Simulation summary

Crystal & Space group & Theory & Formation energy [eV per atom] \\
\hline
Mn6FeSnN2 & Fm-3m, #225 & r2SCAN meta-GGA & -0.26 \\
Pb8BiIn15O40 & Cm, #8 & r2SCAN meta-GGA & -1.45 \\
monoclinic SrBiO3 & - & r2SCAN+rVV10 & -2.06 \\
AlZr4N3 & P63/mmc, #194 & GGA-PBEsol & -1.58 \\
PdSe2 & C2/c, #15 & HSEsol & -0.41 \\
Sr2Ir2O7 & Fd-3m, #227 & r2SCAN meta-GGA & -1.71 \\
ordered CdTe0.8Se0.2 & P3m1, #156 & r2SCANh & -0.64 \\
Ag2GaAlS4 & I-4, #82 & r2SCAN+rVV10 & -0.76 \\
K3Ca2Cl7 & I4/mmm, #139 & r2SCAN+rVV10 & -2.52 \\
Hf24MnSi15 & Imm2, #44 & r2SCAN meta-GGA & -0.78 \\
Sr7Bi16CuO48 & C2/m, #12 & HSE06 hybrid DFT & -1.20 \\
Ca3GeN3 & R-3, #148 & r2SCAN meta-GGA & -0.99 \\
ordered Mg0.75Cd0.25S & P-4m2, #115 & r2SCAN+rVV10 & -1.43 \\
ZrSiS & P4/nmm & r2SCAN+rVV10 & -1.40 \\
Li2PdO3 & C2/m & r2SCAN+rVV10 & -1.48 \\
Sb16Te3 & R-3m & r2SCAN+rVV10 & -0.03 \\
OsAl31 & Pm-3m, #221 & r2SCAN meta-GGA & -0.04 \\
Ti2CuIn & P4/mmm & r2SCAN+rVV10 & -0.18 \\
Zr5CrSb2 & I4/mcm & r2SCAN meta-GGA & -0.53 \\
CaFeO(AsO4) & P-1 & r2SCAN+U & -2.15 \\
defect chalcopyrite MgGa2Se4 & - & r2SCAN+rVV10 & -0.93 \\
LaBi3Te6 & R3m, #160 & r2SCAN+rVV10 & -0.62 \\
TiTc2Sb & Fm-3m, #225 & r2SCAN meta-GGA & -0.41 \\
Lu2GeO5 & C2/c, #15 & r2SCAN meta-GGA & -3.14 \\